Simulation summary

hexagonal AlTa2C [P63/mmc], Be_{C} by DFT-r2SCAN => Be site moment, m(Be) 0 μ_B, defect relaxation volume 5.0 Å³, minimum Be-Ta distance 2.24 angstrom